Formula; Symmetry; System; Theory; Remark; Result
3C-SiC; F-43m; Be on Si's site, net spin 2 μB at charge 0 and 1 μB at charge -1; HISS; "the spin is unsure; such values missed their lab check"; "relaxation energy (charge 0, from the geometry of charge -1) 0.52 eV; Huang Rhys factor (charge 0, from the geometry of charge -1) 9.1; effective phonon energy (charge 0, along the 0/-1 configuration coordinate) 52 meV; relaxation energy (charge -1, from the geometry of charge 0) 0.78 eV; Huang Rhys factor (charge -1, from the geometry of charge 0) 9.5; effective phonon energy (charge -1, along the 0/-1 configuration coordinate) 79 meV"
β-Ga2O3; C2/m; Ca on Ga's site next to a vacancy of Ga, on the Ga site with 4 O neighbours at a mean 1.84 Å and the Ga site with 6 O neighbours at a mean 2.00 Å, net spin 2 μB at charge 0 and 1 μB at charge -1; HISS; "the same atoms are lower as another defect; such values missed their lab check"; "relaxation energy (charge 0, from the geometry of charge -1) 1.36 eV; Huang Rhys factor (charge 0, from the geometry of charge -1) 35; effective phonon energy (charge 0, along the 0/-1 configuration coordinate) 34 meV; relaxation energy (charge -1, from the geometry of charge 0) 1.46 eV; Huang Rhys factor (charge -1, from the geometry of charge 0) 35; effective phonon energy (charge -1, along the 0/-1 configuration coordinate) 37 meV"
α-quartz SiO2; P3221; S on O's site next to Sn on Si's site, net spin 1 μB at charge +3 and 0 μB at charge +2, in a metastable form at charge +3; HISS; "it has rearranged away from the named sites; one charge is never the lowest (negative U); an unsure charge correction; such values missed their lab check"; "relaxation energy (charge +3, from the geometry of charge +2) 1.27 eV; Huang Rhys factor (charge +3, from the geometry of charge +2) 45; effective phonon energy (charge +3, along the +3/+2 configuration coordinate) 22 meV; relaxation energy (charge +2, from the geometry of charge +3) 1.37 eV; Huang Rhys factor (charge +2, from the geometry of charge +3) 48; effective phonon energy (charge +2, along the +3/+2 configuration coordinate) 23 meV"
m-HfO2; -; S-on-O substitution adjacent to the H interstitial, 3-fold Hf-coordinated O site, mean distance 2.08 Å, total magnetic moment 0 μB for q = +1 and 1 μB for q = 0; HISS; "one charge is never the lowest (negative U); from an extrapolated curve; such values missed their lab check"; "relaxation energy (charge 0, from the geometry of charge +1) 0.88 eV; Huang Rhys factor (charge 0, from the geometry of charge +1) 24"